Q: What does PBE0-D3(BJ) give for the gas-phase reaction BCl2Br → BCl2 + Br?
A: The B-Br distance to the leaving ligand in the reactant is 1.898 Å, the total Wiberg-Mayer bond order to the leaving ligand is 1.22, the relaxed force constant of the bond that breaks is 291 N/m, the Bader charge on the leaving ligand in the reactant is -0.56 e and the electronic dissociation energy to unrelaxed fragments is 431 kJ/mol.